Zn3Ga4Al2 (space group P3m1)
functional: r²SCAN
energy of formation: 0.1 eV/atom